Computed values

Within r2SCAN, O migration by the vacancy mechanism in CaF2 (fluorite-type, on F's site, paired with a vacancy of F, charge 0) (remark: this method missed its lab check) is found to have a 3D migration barrier of 0.99 eV.
The (111) face of ZnTa2N4 (space group Fd-3m, No. 227) (half a layer of Ta termination above Zn, from the bulk band edges) was studied in HSE06, where its electron affinity χ equals 2.57 eV.
Within r2SCAN, O on P's site next to interstitial H in zinc-blende InP (space group F-43m) is found to have a binding energy for O_{P}[+1] + H_{i}[+1] → (O_{P}-H_{i})[+2] (positive means attraction) of 0.52 eV.
Within r2SCAN, the (001) face of LiMo2SbO8 (space group C2/c, No. 15) (half a layer of LiO2 termination above O) is found to have a surface energy of 0.51 J m-2.
Within r2SCAN with HSE06 band edges, N on O's site in SmOF (space group R-3m) (in the growth that favours it most) (remark: further charges may be stable) is found to have a formation energy (charge +3, Fermi level at VBM) of -3.04 eV, a formation energy (charge +2, Fermi level at VBM) of -1.72 eV, a formation energy (charge +1, Fermi level at VBM) of 0.56 eV, a formation energy (charge 0, Fermi level at VBM) of 2.09 eV and a formation energy (charge -1, Fermi level at VBM) of 4.41 eV.
Zr-site Nb in ZrO2 (space group P4_2/nmc, No. 137) was studied in HSE06, where its ZPL for capture of a valence-band hole (initial charge state 0) equals 3.89 eV, its E_rel (h⁺ capture at q = 0) equals 1.03 eV, its mean energy of the phonons coupled to hole capture by a centre of charge 0 equals 71 meV, its lower bound on the HR factor for hole capture at charge 0 equals 14.6, its classical activation barrier to radiationless hole capture at a centre of charge 0 equals 1.97 eV and its emission peak energy for radiative hole capture in charge state 0 equals 2.85 eV.
Within r2SCAN with HSE06 band edges, Ba-site La in 2H-BaNiO3 (space group P6_3/mmc, No. 194) (remark: further charges may be stable) is found to have an unpaired-spin count for q = +1 of 0.00 and an unpaired-spin count for q = 0 of 1.
Within r2SCAN+U, the (111) face of spinel CoCr2O4 (half a layer of Cr termination above Co) is found to have a Δz of surface Cr (positive away from the slab center) of -0.06 Å.
Within r2SCAN, the (112) face of AgCuCdSiS4 (space group I-4, No. 82) (S termination above 2 S, from the bulk band edges) is found to have an electron affinity χ of 4.59 eV.
The (311) surface of V2O5 (space group C2/m) (ending in O over V and O) was studied in r2SCAN, where its mean in-plane tensile surface stress equals 0.3 N/m.
The (001) face of UOSe (space group P4/nmm, No. 129) (Se termination above U) was studied in r2SCAN, where its surface energy equals 0.28 J m-2.
The (10-10) face of Sr3Mg2Cu2Sb4 (space group P-3m1, No. 164) (half a layer of Sr termination above MgCuSb2, from the bulk band edges) was studied in HSE06, where its electron affinity χ equals 1.62 eV.
Within r2SCAN, a complex of O-site N and Ga-site Al in InGaZnO4 (space group P2/m, No. 10) (ordered arrangement of the alloy atoms) (remark: Al_Ga–N_O(+5) may not be converged; Al_Ga–N_O(+4) has rearranged away from the named sites; Al_Ga–N_O(+4) may not be converged) is found to have a (+5/+4) transition level above the valence band of -0.74 eV.
The (100) face of Hg2CdTeSe2 (space group Cmc2_1, No. 36) (HgSe termination above CdTe) was studied in r2SCAN+rVV10, where its surface energy equals 0.26 J m-2.
Within HSE06, Y-site Ba in cubic Y2O3 (space group Ia-3, No. 206) (Wyckoff site 8a, x = 0, y = 0, z = 0) (remark: further charges may be stable) is found to have a full width at half maximum of the emission band at 300 K for electron capture at charge 0 of 0.72 eV.
O-site C in RbH2PO3 (space group P2_1/c, No. 14) (reduced coordinates (0.33, 0.13, 0.76), position 4e) was studied in r2SCAN with HSE06 band edges, where its ZPL of the conduction-band-to-defect transition (initial charge state 0) equals 4.69 eV, its dFC (electron capture, initial charge state 0) equals 3.61 eV, its average vibrational quantum for electron capture by a centre of charge 0 equals 61 meV, its lower bound on the electron–phonon coupling strength (Huang–Rhys S) for electron capture at defect charge 0 equals 59.4 and its classical NMP barrier (e⁻ capture, initial charge state 0) equals 0.08 eV.